At the r2SCAN level, crystalline BAs (F-43m) containing 6.25 Be_B impurities per hundred B sites (2.3×10²¹ cm⁻³) (neutral dopants in a periodic supercell, undoped r2SCAN lattice parameters, without SOC) (remark: not checked against measurements) shows a shift of the valence band maximum on doping, referenced to the host atomic cores of 0.221 eV, a Bloch character retained by the valence band edge of 95 %, a Be character of the VBM of 3.8 %, a shift of the conduction band minimum on doping, referenced to the host atomic cores of 0.156 eV, a CBM spectral weight of 97 % and a Be contribution to the conduction band minimum of 1.7 %.
According to r2SCAN, heavily doped InSb (F-43m) with 3.12% substitution of Sb by Ge ([Ge] = 4.5×10²⁰ cm⁻³) (periodically repeated neutral impurity, at the pure host's r2SCAN+rVV10 lattice constants, SOC not included) (remark: not checked against measurements) has a shift of the valence band maximum on doping, referenced to the host atomic cores of 0.053 eV, a Bloch character retained by the valence band edge of 99 %, a Ge character of the VBM of 2.5 %, a shift of the conduction band minimum on doping, referenced to the host atomic cores of 0.022 eV, a CBM spectral weight of 100 % and a Ge contribution to the conduction band minimum of 1.6 %.
According to LAK on r2SCAN geometries, crystalline ZnTe (F-43m) containing 6.25 P_Te impurities per hundred Te sites (1.1×10²¹ cm⁻³) (periodically repeated neutral impurity, at the pure host's r2SCAN+rVV10 lattice constants, SOC not included) (remark: not checked against measurements) has a shift of the valence band maximum on doping, referenced to the host atomic cores of 0.074 eV, a Bloch character retained by the valence band edge of 97 %, a P character of the VBM of 5.2 %, a shift of the conduction band minimum on doping, referenced to the host atomic cores of 0.017 eV, a CBM spectral weight of 99 % and a P contribution to the conduction band minimum of 3.4 %.
At the TASK on r2SCAN geometries level, W-substituted cubic SrTiO3 (Pm-3m) ([W] = 1.0×10²¹ cm⁻³, 6.25% of Ti sites) (neutral dopants in a periodic supercell, undoped r2SCAN lattice parameters, without SOC) (remark: not checked against measurements) shows a shift of the valence band maximum on doping, referenced to the host atomic cores of -0.120 eV, a Bloch character retained by the valence band edge of 98 %, a W character of the VBM of 0.0 %, a shift of the conduction band minimum on doping, referenced to the host atomic cores of -0.034 eV, a CBM spectral weight of 79 % and a W contribution to the conduction band minimum of 17 %.